DFT results

* Cu (space group Fm-3m), substrate-free layer, 0.62 nm thick, parallel to the (111) plane, 3 atomic layers thick, top surface covered by an ordered nitrogen overlayer at 9 atoms nm⁻², T = 300 K, current ∥ [1-21]: RPBE on rescaled r2SCAN geometries (remark: not checked against measurements) ballistic-limit G/W (chemical potential shift Δμ = -0.2 eV) 6.06 G₀/nm, ballistic-limit G/W (chemical potential shift Δμ = -0.1 eV) 6.37 G₀/nm, ballistic-limit G/W (chemical potential shift Δμ = +0.1 eV) 4.66 G₀/nm, ballistic-limit G/W (chemical potential shift Δμ = +0.2 eV) 4.06 G₀/nm